crystal & method & result & lab value \\
\hline
Pnma SrCaSi(100) on I-42d SiO2(101) & r²SCAN+rVV10 with HSE06 band edges & valence band discontinuity ΔE_v (positive if higher in SrCaSi) 5.60 eV; conduction band discontinuity ΔE_c (positive if higher in SrCaSi) -1.38 eV & - \\
Fmmm Cs₂P₃(111) covered by Pnma SnSe(100), fit 2 & r²SCAN+rVV10 with HSE06 band edges & valence band discontinuity ΔE_v (positive if higher in SnSe) -0.856 eV; conduction band discontinuity ΔE_c (positive if higher in SnSe) -1.26 eV & - \\
Fd3̄m Ge(110) covered by F4̄3m AgI(110) & r²SCAN+rVV10 with HSE06 band edges & valence band discontinuity ΔE_v (positive if higher in AgI) -0.890 eV; conduction band discontinuity ΔE_c (positive if higher in AgI) 0.715 eV & - \\
Fd3̄m Si(110) covered by C2/m Al₂O₃(100) & r²SCAN+rVV10 with HSE06 band edges & valence band discontinuity ΔE_v (positive if higher in Al₂O₃) -2.28 eV; conduction band discontinuity ΔE_c (positive if higher in Al₂O₃) 3.24 eV & the interface of Si with Al2O3: valence band offset = 3.03 eV (Si's edge is the higher, film, on H-terminated p-Si(100), XPS), conduction band offset = 2.2 eV (Al2O3's edge is the higher, sample with low 7.0 eV gap) \\
Pm3̄m SrTiO₃(100) covered by I4/mmm Sr₃Ti₂O₇(001), fit 2 & r²SCAN+rVV10 with HSE06 band edges & valence band discontinuity ΔE_v (positive if higher in Sr₃Ti₂O₇) -0.137 eV; conduction band discontinuity ΔE_c (positive if higher in Sr₃Ti₂O₇) -0.0199 eV & - \\
R3̄ ZnPdF₆(123̄2) covered by R3̄ BaSnF₆(112̄0) & r²SCAN+rVV10 with HSE06 band edges & valence band discontinuity ΔE_v (positive if higher in BaSnF₆) -0.734 eV; conduction band discontinuity ΔE_c (positive if higher in BaSnF₆) 3.12 eV & - \\
I4/mmm Ba2SnO4(001) on I4mm Pb2ZrTiO6(110) [perovskite (100)] & r²SCAN+rVV10 with HSE06 band edges & valence band discontinuity ΔE_v (positive if higher in Ba₂SnO₄) -0.913 eV & - \\
I4₁/a ZrGeO₄(001) covered by Fm3̄m SrTe(100) & r²SCAN+rVV10 with HSE06 band edges & valence band discontinuity ΔE_v (positive if higher in SrTe) 3.41 eV; conduction band discontinuity ΔE_c (positive if higher in SrTe) -0.216 eV & - \\
Pn3̄m Cu₂O(111) covered by P3̄m1 Li₂CeN₂(0001) & r²SCAN+rVV10 with HSE06 band edges & valence band discontinuity ΔE_v (positive if higher in Li₂CeN₂) 0.152 eV; conduction band discontinuity ΔE_c (positive if higher in Li₂CeN₂) 0.878 eV & - \\
F4̄3m TiNiSn(110) covered by Cc Cu₂GeS₃(010) & r²SCAN+rVV10 with HSE06 band edges & valence band discontinuity ΔE_v (positive if higher in Cu₂GeS₃) -0.250 eV; conduction band discontinuity ΔE_c (positive if higher in Cu₂GeS₃) 0.385 eV & - \\
R-3m Sr2NI(0001) on I-42d CuInSe2(101) & r²SCAN+rVV10 with HSE06 band edges & valence band discontinuity ΔE_v (positive if higher in Sr₂NI) -0.705 eV; conduction band discontinuity ΔE_c (positive if higher in Sr₂NI) 1.35 eV & - \\
Fd3̄m Ge(110) covered by F4̄3m InP(110) & r²SCAN+rVV10 with HSE06 band edges & valence band discontinuity ΔE_v (positive if higher in InP) -0.915 eV; conduction band discontinuity ΔE_c (positive if higher in InP) -0.204 eV & the interface of Ge with InP: valence band offset = 0.64 eV (in size, (110) face, amorphous Ge overlayer, photoemission), conduction band offset = 0.04 eV (in size, (110) face, amorphous Ge overlayer, photoemission) \\